First-principles data

PBE0-D3(BJ) on r2SCAN+rVV10 geometries gives GeSe₂ in the amorphous state (sampled over 5 simulation boxes of 102 atoms) (remark: a learned potential made the glass) a computed median energy gap at the Gamma point, counting tail states of 2.36 eV.